Simulation summary

According to LAK + Landauer transport, Mo on the Ti sublattice at the (113) twin in C54 TiSi2 (1.4 solute atoms per nm², axes named a < b < c) (remark: the same calculation in r2SCAN missed its lab check on pure metals' clean boundaries; the solute hardly binds there; the solute's site lies off the boundary plane; may not be converged) has a ΔγGB (specific resistance change from the clean GB) of 0.25 fΩ m², an area-specific resistance of 1.91 fΩ m², a mean electron reflection probability of 53.6 % and a specific Landauer conductance (per unit area) of 0.2807 ×10¹⁵ S/m².